First-principles data

## amorphous InGaZnO4 (cooled at 3 K/ps), O atom (neighbours Zn at 1.95 Å (which has 4 O), Ga at 2.03 Å (5 O), In at 2.15 Å (3 O), In at 2.15 Å (6 O); 3.32 Å from the defect) at an O vacancy (charge +1; the missing O was bonded to 1 In, 1 Ga and 2 Zn; nearest metals In at 1.7 Å, Ga at 2.0 Å, Zn at 2.3 Å, Zn at 2.6 Å and Ga at 3.5 Å)
r²SCAN results
remark: not checked against measurements; a learned potential made the glass; this form is never the stable one in HSE06
isotropic ¹⁷O hyperfine constant a_iso: -20.4 MHz
¹⁷O HFC tensor principal value of least magnitude: -11.6 MHz
principal ¹⁷O hyperfine coupling constant of intermediate magnitude: -11.7 MHz
principal value of A(¹⁷O) with the largest magnitude: -37.9 MHz

## amorphous oxide of Ga and Zn in the atomic ratio 5:1, O atom (neighbours Ga at 1.90 Å (which has 3 O), Ga at 1.91 Å (4 O), Ga at 1.92 Å (4 O); 3.18 Å from the defect) at an O vacancy holding one H (charge 0; as H on metal; the missing O was bonded to 3 Ga; nearest metals Ga at 1.7 Å, Ga at 1.8 Å, Ga at 2.4 Å, Ga at 3.4 Å and Ga at 3.7 Å)
LAK on r²SCAN geometries results
remark: not checked against measurements; a learned potential made the glass; this form is never the stable one in HSE06
isotropic ¹⁷O hyperfine constant a_iso: -50.9 MHz
¹⁷O HFC tensor principal value of least magnitude: -40.6 MHz
principal ¹⁷O hyperfine coupling constant of intermediate magnitude: -41.0 MHz
principal value of A(¹⁷O) with the largest magnitude: -71.1 MHz

## amorphous indium gallium zinc oxide with an atomic ratio of In:Ga:Zn = 2:1:2, O atom (neighbours Ga at 1.91 Å (which has 3 O), Ga at 1.92 Å (4 O), Zn at 2.05 Å (6 O), Zn at 2.06 Å (4 O); 3.07 Å from the defect) at an O vacancy holding one H (charge 0; as H on metal; the missing O was bonded to 3 In and 1 Ga; nearest metals Ga at 1.8 Å, In at 2.4 Å, In at 2.5 Å, In at 2.6 Å and Ga at 3.4 Å)
r²SCAN results
remark: not checked against measurements; a learned potential made the glass; it may ionize in a larger cell; this form is never the stable one in HSE06
isotropic ¹⁷O hyperfine constant a_iso: -48.2 MHz
¹⁷O HFC tensor principal value of least magnitude: -39.0 MHz
principal ¹⁷O hyperfine coupling constant of intermediate magnitude: -39.1 MHz
principal value of A(¹⁷O) with the largest magnitude: -66.5 MHz

## amorphous oxide of In and Ga in the atomic ratio 1:5, O atom (neighbours Ga at 1.89 Å (which has 3 O), Ga at 1.92 Å (4 O), In at 2.24 Å (6 O); 2.03 Å from the defect) at an O vacancy holding one H (charge 0; as H on metal; the missing O was bonded to 3 Ga; nearest metals Ga at 1.6 Å, Ga at 1.9 Å, Ga at 2.3 Å, Ga at 3.4 Å and Ga at 3.6 Å)
LAK on r²SCAN geometries results
remark: not checked against measurements; a learned potential made the glass; this form is never the stable one in HSE06
isotropic ¹⁷O hyperfine constant a_iso: -61.4 MHz
¹⁷O HFC tensor principal value of least magnitude: -48.4 MHz
principal ¹⁷O hyperfine coupling constant of intermediate magnitude: -48.5 MHz
principal value of A(¹⁷O) with the largest magnitude: -87.2 MHz

## Ga2O3 (amorphous), O atom (neighbours Ga at 1.85 Å (which has 4 O), Ga at 1.92 Å (3 O), Ga at 1.92 Å (5 O); 3.23 Å from the defect) at an O vacancy (charge +1; the missing O was bonded to 2 Ga; nearest metals Ga at 1.7 Å, Ga at 1.9 Å, Ga at 3.0 Å, Ga at 3.5 Å and Ga at 3.6 Å)
LAK on r²SCAN geometries results
remark: not checked against measurements; a learned potential made the glass; this form is never the stable one in HSE06
isotropic ¹⁷O hyperfine constant a_iso: -68.5 MHz
¹⁷O HFC tensor principal value of least magnitude: -56.8 MHz
principal ¹⁷O hyperfine coupling constant of intermediate magnitude: -56.9 MHz
principal value of A(¹⁷O) with the largest magnitude: -91.8 MHz

## amorphous oxide of In and Ga in the atomic ratio 1:1, O atom (neighbours Ga at 1.83 Å (which has 3 O), In at 2.14 Å (5 O), In at 2.21 Å (6 O); 2.89 Å from the defect) at an O vacancy (charge +1; the missing O was bonded to 3 Ga; nearest metals Ga at 1.9 Å, Ga at 2.1 Å, Ga at 2.3 Å, Ga at 3.3 Å and In at 3.4 Å)
LAK on r²SCAN geometries results
remark: not checked against measurements; a learned potential made the glass; the structure isn't a minimum in HSE06; it may ionize in a larger cell; this form is never the stable one in HSE06
isotropic ¹⁷O hyperfine constant a_iso: -49.5 MHz
¹⁷O HFC tensor principal value of least magnitude: -41.0 MHz
principal ¹⁷O hyperfine coupling constant of intermediate magnitude: -41.5 MHz
principal value of A(¹⁷O) with the largest magnitude: -65.8 MHz

## amorphous indium gallium zinc oxide with an atomic ratio of In:Ga:Zn = 1:3:2, O atom (neighbours Ga at 1.85 Å (which has 4 O), Zn at 1.89 Å (4 O), In at 2.16 Å (4 O); 2.81 Å from the defect) at an O vacancy (charge +1; the missing O was bonded to 2 In and 2 Zn; nearest metals In at 2.0 Å, Zn at 2.1 Å, Zn at 2.3 Å, In at 2.8 Å and Zn at 3.2 Å)
LAK on r²SCAN geometries results
remark: not checked against measurements; a learned potential made the glass; this form is never the stable one in HSE06
isotropic ¹⁷O hyperfine constant a_iso: -109 MHz
¹⁷O HFC tensor principal value of least magnitude: -99.0 MHz
principal ¹⁷O hyperfine coupling constant of intermediate magnitude: -99.0 MHz
principal value of A(¹⁷O) with the largest magnitude: -130 MHz

## amorphous indium gallium zinc oxide with an atomic ratio of In:Ga:Zn = 1:1:2, O atom (neighbours Zn at 1.88 Å (which has 4 O), Zn at 2.02 Å (3 O), Zn at 2.05 Å (4 O), In at 2.24 Å (5 O); 2.55 Å from the defect) at interstitial H (charge 0; as H on metal; nearest metals Zn at 1.6 Å, Zn at 2.1 Å, Zn at 2.8 Å, Zn at 3.2 Å and In at 3.3 Å)
r²SCAN results
remark: a learned potential made the glass; the structure isn't a minimum in HSE06; this form is never the stable one in HSE06
isotropic ¹⁷O hyperfine constant a_iso: -44.2 MHz
¹⁷O HFC tensor principal value of least magnitude: -20.6 MHz
principal ¹⁷O hyperfine coupling constant of intermediate magnitude: -20.9 MHz
principal value of A(¹⁷O) with the largest magnitude: -91.0 MHz

## amorphous In-Ga-Zn oxide (In:Ga:Zn = 1:1:4), O atom (neighbours Ga at 1.89 Å (which has 5 O), Zn at 2.04 Å (4 O), Ga at 2.08 Å (5 O), In at 2.25 Å (5 O); H at 2.21 Å; 2.21 Å from the defect) at interstitial H (charge 0; as H on metal; nearest metals Zn at 1.8 Å, Zn at 2.1 Å, Ga at 2.4 Å, Zn at 2.4 Å and Zn at 2.9 Å)
LAK on r²SCAN geometries results
remark: a learned potential made the glass; this form is never the stable one in HSE06
isotropic ¹⁷O hyperfine constant a_iso: -35.2 MHz
¹⁷O HFC tensor principal value of least magnitude: -16.5 MHz
principal ¹⁷O hyperfine coupling constant of intermediate magnitude: -16.7 MHz
principal value of A(¹⁷O) with the largest magnitude: -72.3 MHz

## amorphous In-Ga-Zn oxide (In:Ga:Zn = 5:1:6), O atom (neighbours In at 2.07 Å (which has 3 O), Zn at 2.08 Å (4 O), Zn at 2.12 Å (4 O), In at 2.22 Å (6 O); 3.11 Å from the defect) at an O vacancy (charge +1; the missing O was bonded to 1 In and 3 Zn; nearest metals In at 1.6 Å, Zn at 2.0 Å, Zn at 2.2 Å, Zn at 2.6 Å and Zn at 3.0 Å)
HSE06 on r²SCAN geometries results
remark: not checked against measurements; a learned potential made the glass; this form is never the stable one in HSE06
isotropic ¹⁷O hyperfine constant a_iso: -48.9 MHz
¹⁷O HFC tensor principal value of least magnitude: -32.0 MHz
principal ¹⁷O hyperfine coupling constant of intermediate magnitude: -32.1 MHz
principal value of A(¹⁷O) with the largest magnitude: -82.6 MHz

## amorphous oxide of In and Zn in the atomic ratio 1:2, O atom (neighbours Zn at 1.95 Å (which has 4 O), Zn at 1.95 Å (3 O), Zn at 2.07 Å (4 O), In at 2.09 Å (5 O); 2.42 Å from the defect) at interstitial H (charge 0; as H on metal; nearest metals Zn at 1.7 Å, Zn at 1.8 Å, In at 2.8 Å, Zn at 2.9 Å and Zn at 3.3 Å)
LAK on r²SCAN geometries results
remark: a learned potential made the glass; the structure isn't a minimum in HSE06; this form is never the stable one in HSE06
isotropic ¹⁷O hyperfine constant a_iso: -23.6 MHz
¹⁷O HFC tensor principal value of least magnitude: -7.3 MHz
principal ¹⁷O hyperfine coupling constant of intermediate magnitude: -7.8 MHz
principal value of A(¹⁷O) with the largest magnitude: -55.6 MHz

## amorphous indium gallium zinc oxide with an atomic ratio of In:Ga:Zn = 2:3:1, O atom (neighbours Ga at 1.82 Å (which has 3 O), In at 2.10 Å (6 O), In at 2.28 Å (5 O); 3.13 Å from the defect) at an O vacancy (charge +1; the missing O was bonded to 2 In and 1 Ga; nearest metals Ga at 1.6 Å, In at 2.5 Å, In at 2.6 Å, Zn at 2.9 Å and Ga at 2.9 Å)
LAK on r²SCAN geometries results
remark: not checked against measurements; a learned potential made the glass; this form is never the stable one in HSE06
isotropic ¹⁷O hyperfine constant a_iso: -61.3 MHz
¹⁷O HFC tensor principal value of least magnitude: -47.7 MHz
principal ¹⁷O hyperfine coupling constant of intermediate magnitude: -48.6 MHz
principal value of A(¹⁷O) with the largest magnitude: -87.6 MHz

## amorphous Ga-Zn oxide (Ga:Zn = 1:2), O atom (neighbours Ga at 1.78 Å (which has 3 O), Zn at 1.93 Å (4 O), Zn at 1.99 Å (4 O); 2.95 Å from the defect) at an O vacancy (charge +1; the missing O was bonded to 2 Ga and 1 Zn; nearest metals Ga at 1.7 Å, Ga at 1.7 Å, Zn at 2.2 Å, Zn at 2.7 Å and Zn at 3.6 Å)
HSE06 on r²SCAN geometries results
remark: not checked against measurements; a learned potential made the glass; this form is never the stable one in HSE06
isotropic ¹⁷O hyperfine constant a_iso: -19.1 MHz
¹⁷O HFC tensor principal value of least magnitude: -7.5 MHz
principal ¹⁷O hyperfine coupling constant of intermediate magnitude: -7.9 MHz
principal value of A(¹⁷O) with the largest magnitude: -41.8 MHz

## amorphous oxide of Ga and Zn in the atomic ratio 2:1, O atom (neighbours Ga at 1.81 Å (which has 4 O), Zn at 1.91 Å (4 O), Zn at 1.96 Å (5 O); 5.08 Å from the defect) at interstitial H (charge 0; as H on metal; nearest metals Zn at 1.7 Å, Zn at 1.8 Å, Zn at 2.1 Å, Ga at 3.3 Å and Ga at 3.5 Å)
LAK on r²SCAN geometries results
remark: a learned potential made the glass; this form is never the stable one in HSE06
isotropic ¹⁷O hyperfine constant a_iso: -25.2 MHz
¹⁷O HFC tensor principal value of least magnitude: -12.3 MHz
principal ¹⁷O hyperfine coupling constant of intermediate magnitude: -12.6 MHz
principal value of A(¹⁷O) with the largest magnitude: -50.8 MHz

## amorphous oxide of In and Ga in the atomic ratio 2:1, O atom (neighbours Ga at 1.84 Å (which has 3 O), In at 2.10 Å (6 O), In at 2.11 Å (5 O); 3.34 Å from the defect) at an O vacancy (charge +1; the missing O was bonded to 2 In and 2 Ga; nearest metals Ga at 1.8 Å, In at 2.5 Å, Ga at 2.6 Å, In at 2.8 Å and Ga at 3.4 Å)
LAK on r²SCAN geometries results
remark: not checked against measurements; a learned potential made the glass; it may ionize in a larger cell; this form is never the stable one in HSE06
isotropic ¹⁷O hyperfine constant a_iso: -47.4 MHz
¹⁷O HFC tensor principal value of least magnitude: -41.3 MHz
principal ¹⁷O hyperfine coupling constant of intermediate magnitude: -41.5 MHz
principal value of A(¹⁷O) with the largest magnitude: -59.5 MHz

## amorphous In-Ga-Zn oxide (In:Ga:Zn = 1:3:6), O atom (neighbours Ga at 1.83 Å (which has 4 O), Zn at 1.93 Å (3 O), In at 2.07 Å (5 O); 3.49 Å from the defect) at an O vacancy holding one H (charge 0; as H on metal; the missing O was bonded to 1 In, 1 Ga and 2 Zn; nearest metals Zn at 1.7 Å, Zn at 1.9 Å, Ga at 2.2 Å, In at 2.3 Å and Zn at 2.8 Å)
LAK on r²SCAN geometries results
remark: not checked against measurements; a learned potential made the glass; it may ionize in a larger cell; this form is never the stable one in HSE06
isotropic ¹⁷O hyperfine constant a_iso: -27.6 MHz
¹⁷O HFC tensor principal value of least magnitude: -21.2 MHz
principal ¹⁷O hyperfine coupling constant of intermediate magnitude: -21.4 MHz
principal value of A(¹⁷O) with the largest magnitude: -40.1 MHz

## amorphous indium gallium zinc oxide with an atomic ratio of In:Ga:Zn = 3:2:1, O atom (neighbours Ga at 1.92 Å (which has 3 O), In at 2.16 Å (5 O), Zn at 2.19 Å (5 O), In at 2.32 Å (6 O); 3.04 Å from the defect) at an O vacancy holding one H (charge 0; as H on metal; the missing O was bonded to 2 In, 1 Ga and 1 Zn; nearest metals Ga at 1.9 Å, In at 2.4 Å, Zn at 2.5 Å, In at 2.6 Å and In at 3.6 Å)
r²SCAN results
remark: not checked against measurements; a learned potential made the glass; it may ionize in a larger cell; this form is never the stable one in HSE06
isotropic ¹⁷O hyperfine constant a_iso: -38.8 MHz
¹⁷O HFC tensor principal value of least magnitude: -30.9 MHz
principal ¹⁷O hyperfine coupling constant of intermediate magnitude: -31.5 MHz
principal value of A(¹⁷O) with the largest magnitude: -54.1 MHz

## amorphous oxide of In and Zn in the atomic ratio 5:1, O atom (neighbours Zn at 1.97 Å (which has 4 O), In at 2.12 Å (6 O), In at 2.20 Å (4 O), In at 2.39 Å (6 O); 3.05 Å from the defect) at an O vacancy (charge +1; the missing O was bonded to 2 In and 1 Zn; nearest metals In at 1.6 Å, Zn at 2.1 Å, In at 2.5 Å, In at 2.6 Å and Zn at 2.7 Å)
LAK on r²SCAN geometries results
remark: not checked against measurements; a learned potential made the glass; it may ionize in a larger cell; this form is never the stable one in HSE06
isotropic ¹⁷O hyperfine constant a_iso: -60.6 MHz
¹⁷O HFC tensor principal value of least magnitude: -47.8 MHz
principal ¹⁷O hyperfine coupling constant of intermediate magnitude: -48.1 MHz
principal value of A(¹⁷O) with the largest magnitude: -85.7 MHz

## amorphous oxide of In and Ga in the atomic ratio 1:2, O atom (neighbours Ga at 1.91 Å (which has 4 O), In at 2.18 Å (5 O), In at 2.27 Å (6 O), In at 2.42 Å (4 O); 3.4 Å from the defect) at an O vacancy (charge +1; the missing O was bonded to 1 In and 2 Ga; nearest metals In at 2.1 Å, Ga at 2.3 Å, Ga at 2.4 Å, In at 3.1 Å and Ga at 3.5 Å)
r²SCAN results
remark: not checked against measurements; a learned potential made the glass; this form is never the stable one in HSE06
isotropic ¹⁷O hyperfine constant a_iso: -68.0 MHz
¹⁷O HFC tensor principal value of least magnitude: -57.6 MHz
principal ¹⁷O hyperfine coupling constant of intermediate magnitude: -57.9 MHz
principal value of A(¹⁷O) with the largest magnitude: -88.4 MHz

## amorphous Ga-Zn oxide (Ga:Zn = 1:1), O atom (neighbours Ga at 1.83 Å (which has 4 O), Zn at 2.07 Å (4 O), Zn at 2.07 Å (4 O), Zn at 2.08 Å (3 O); 3.25 Å from the defect) at an O vacancy (charge +1; the missing O was bonded to 2 Ga and 1 Zn; nearest metals Ga at 1.5 Å, Ga at 2.0 Å, Zn at 2.1 Å, Ga at 3.3 Å and Ga at 3.4 Å)
HSE06 on r²SCAN geometries results
remark: not checked against measurements; a learned potential made the glass; this form is never the stable one in HSE06
isotropic ¹⁷O hyperfine constant a_iso: -33.6 MHz
¹⁷O HFC tensor principal value of least magnitude: -23.7 MHz
principal ¹⁷O hyperfine coupling constant of intermediate magnitude: -23.8 MHz
principal value of A(¹⁷O) with the largest magnitude: -53.4 MHz

## amorphous In-Zn oxide (In:Zn = 1:5), O atom (neighbours Zn at 1.96 Å (which has 3 O), Zn at 2.00 Å (3 O), Zn at 2.08 Å (4 O), In at 2.46 Å (6 O), In at 2.63 Å (6 O); 2.84 Å from the defect) with the most spin in its sphere at an O vacancy (charge +1; the missing O was bonded to 4 Zn; nearest metals Zn at 1.8 Å, Zn at 1.9 Å, Zn at 2.0 Å, Zn at 2.5 Å and Zn at 3.2 Å)
r²SCAN results
remark: not checked against measurements; a learned potential made the glass; this form is never the stable one in HSE06
isotropic ¹⁷O hyperfine constant a_iso: -57.9 MHz
¹⁷O HFC tensor principal value of least magnitude: -40.2 MHz
principal ¹⁷O hyperfine coupling constant of intermediate magnitude: -40.5 MHz
principal value of A(¹⁷O) with the largest magnitude: -92.8 MHz

## amorphous indium gallium zinc oxide with an atomic ratio of In:Ga:Zn = 2:1:3, O atom (neighbours Zn at 2.01 Å (which has 4 O), In at 2.18 Å (4 O), In at 2.22 Å (5 O), In at 2.25 Å (6 O); 3.3 Å from the defect) at an O vacancy (charge +1; the missing O was bonded to 2 In and 2 Zn; nearest metals Zn at 2.0 Å, In at 2.1 Å, In at 2.4 Å, Zn at 2.8 Å and In at 3.4 Å)
r²SCAN results
remark: not checked against measurements; a learned potential made the glass; it may ionize in a larger cell; this form is never the stable one in HSE06
isotropic ¹⁷O hyperfine constant a_iso: -113 MHz
¹⁷O HFC tensor principal value of least magnitude: -103 MHz
principal ¹⁷O hyperfine coupling constant of intermediate magnitude: -103 MHz
principal value of A(¹⁷O) with the largest magnitude: -132 MHz

## amorphous oxide of In and Zn in the atomic ratio 1:3, O atom (neighbours Zn at 1.98 Å (which has 4 O), Zn at 2.06 Å (5 O), Zn at 2.08 Å (4 O), In at 2.36 Å (4 O); 2.64 Å from the defect) at an O vacancy (charge +1; the missing O was bonded to 1 In and 3 Zn; nearest metals In at 1.9 Å, Zn at 2.0 Å, Zn at 2.1 Å, Zn at 2.3 Å and Zn at 3.4 Å)
LAK on r²SCAN geometries results
remark: not checked against measurements; a learned potential made the glass; it may ionize in a larger cell; this form is never the stable one in HSE06
isotropic ¹⁷O hyperfine constant a_iso: -61.7 MHz
¹⁷O HFC tensor principal value of least magnitude: -50.3 MHz
principal ¹⁷O hyperfine coupling constant of intermediate magnitude: -50.4 MHz
principal value of A(¹⁷O) with the largest magnitude: -84.3 MHz

## amorphous In-Ga-Zn oxide (In:Ga:Zn = 1:2:1), O atom (neighbours Ga at 1.83 Å (which has 4 O), Ga at 1.91 Å (3 O), Ga at 1.92 Å (4 O); 2.87 Å from the defect) at an O vacancy (charge +1; the missing O was bonded to 2 Ga and 1 Zn; nearest metals Ga at 1.6 Å, Zn at 2.6 Å, Ga at 2.7 Å, Ga at 2.9 Å and Ga at 3.1 Å)
r²SCAN results
remark: not checked against measurements; a learned potential made the glass; this form is never the stable one in HSE06
isotropic ¹⁷O hyperfine constant a_iso: -82.0 MHz
¹⁷O HFC tensor principal value of least magnitude: -72.0 MHz
principal ¹⁷O hyperfine coupling constant of intermediate magnitude: -72.0 MHz
principal value of A(¹⁷O) with the largest magnitude: -101 MHz